SiH2I2 adsorbed on Si-terminated tetragonal MoSi2(112) precovered with 1.8 C6H6 per nm², 1.65 nm² cell by rev-vdW-DF2 → maximum I–Si bond distance in the adsorbate 2.46 angstrom, maximum Si–H bond distance in the adsorbate 1.50 angstrom